First-principles data

When BaZnPuO5 [#15] is calculated with r2SCAN, the electron effective mass along a direction 2° from [001] is 4.1 mₑ, the electron effective mass along the b axis is 13 mₑ and the conduction-band effective mass 2° off the bc-plane normal is 28 mₑ. When C15H16O2S [P-1] is calculated with r²SCAN+rVV10, the effective mass of electrons at an angle of 12° to [1−10] is 2.4 mₑ and the me* along [110] is 6.0 mₑ. When Cs2NaAs [#194] is calculated with r²SCAN+rVV10, the electron mass m* in the basal (ab) plane is 0.18 mₑ and the electron m* (∥ c) is 0.26 mₑ. When cryolite-type Na3CuF6 is calculated with r2SCAN, the electron effective mass along the b axis is 12 mₑ, the me* at 10° from a is 20 mₑ and the electron mass 10° off the ab-plane normal is 29 mₑ. We ran r2SCAN on Cs3Mg2HgF9 [#164] and found that its electron mass m* in the basal (ab) plane is 0.85 mₑ and its electron m* (∥ c) is 1.2 mₑ. We ran r²SCAN+rVV10 on RbLiCdS2 [#119] and found that its electron mass m* in the basal (ab) plane is 0.27 mₑ and its electron m* (∥ c) is 0.30 mₑ. When C7H4ClFO [#14] is calculated with r²SCAN+rVV10, the electron effective mass along [100] is 3.6 mₑ, the electron effective mass along the b axis is 14 mₑ and the effective electron mass along c* is 38 mₑ. When ZnB2S4O16 [P21/c] is calculated with r2SCAN, the electron effective mass along a direction 12° from [001] is 0.64 mₑ, the electron effective mass along the b axis is 0.76 mₑ and the conduction-band effective mass 12° off the bc-plane normal is 0.96 mₑ. We ran r2SCAN on CaMg2MnS4 [#139] and found that its electron mass m* in the basal (ab) plane is 0.61 mₑ and its electron m* (∥ c) is 1.1 mₑ. We ran r²SCAN+rVV10 on Bi5Al3Br12 [#167] and found that its electron mass m* in the basal (ab) plane is 3.7 mₑ and its electron m* (∥ c) is 4.3 mₑ. When Ga2AmSe4 [#66] is calculated with r²SCAN+rVV10, the electron effective mass along [100] is 0.30 mₑ, the electron m* (∥ c) is 0.33 mₑ and the electron effective mass along the b axis is 0.37 mₑ. When CuScTeO6 [#102] is calculated with r2SCAN, the electron mass m* in the basal (ab) plane is 9.4 mₑ and the electron m* (∥ c) is 16 mₑ. We ran r²SCAN+rVV10 on MgHg2Te3 [Cmc21] and found that its electron m* (∥ c) is 0.082 mₑ, its electron effective mass along the b axis is 0.089 mₑ and its electron effective mass along [100] is 0.091 mₑ. We ran r²SCAN+rVV10 on CsRbTiBr6 [P312] and found that its electron mass m* in the basal (ab) plane is 36 mₑ and its electron m* (∥ c) is 4.3 mₑ. We ran r²SCAN+rVV10 on C4H32Ca3O26P2 [#2] and found that its effective mass of electrons at an angle of 15° to [11−1] is 3.1 mₑ, its electron effective mass along a direction 19° from [001] is 4.0 mₑ and its effective mass of electrons at an angle of 20° to [1−10] is 21 mₑ. We ran r²SCAN+rVV10 on Cs2PBr5 [#107] and found that its electron mass m* in the basal (ab) plane is 0.59 mₑ and its electron m* (∥ c) is 1.1 mₑ.